At the r²SCAN level, orthorhombic K2TcN3 [Cmcm] shows a Tc–N nearest-neighbor distance of 1.73 Å and a K–N nearest-neighbor distance of 2.75 Å.
At the r²SCAN level, rhombohedral Y4MgRu2Ag [R-3m] shows an orbital-resolved DOS at E_F for Y 4d (eV⁻¹ per Y atom) of 0.71, an orbital-resolved DOS at E_F for Ru 4d (eV⁻¹ per Ru atom) of 0.42 and an orbital-resolved DOS at E_F for Ag 4d (eV⁻¹ per Ag atom) of 0.093.
According to r²SCAN, orthorhombic NiCuZn [Imm2] has a mean atoms-in-molecules (AIM) charge on Ni of -0.18 e, a mean atoms-in-molecules (AIM) charge on Cu of -0.05 e and a mean atoms-in-molecules (AIM) charge on Zn of 0.24 e.
According to r²SCAN, BaRhCuSb2 [P4/nmm] has a mean atoms-in-molecules (AIM) charge on Ba of 1.27 e, a mean atoms-in-molecules (AIM) charge on Rh of -0.77 e, a mean atoms-in-molecules (AIM) charge on Cu of -0.06 e and a mean atoms-in-molecules (AIM) charge on Sb of -0.22 e.
At the r²SCAN level, langasite-type CTAS shows an effective hole mass parallel to the ab plane of 13 m₀ and a hole effective mass along c of 2.4 m₀.
According to r²SCAN, monoclinic Y2Mg3Au2 [C2/m] has a 450 nm reflectance of 53 %, a 550 nm reflectance of 60 %, a 633 nm reflectance of 64 % and a 650 nm reflectance of 64 %.
According to r²SCAN, orthorhombic Sr3Rh2Au2Ge4 [Immm] has a DOS at the Fermi level of 0.36 per eV per atom.
According to r2SCAN+rVV10, monoclinic Na2DyHoTe4 [P2/m] has a ΔE_f of -1.56 eV/atom.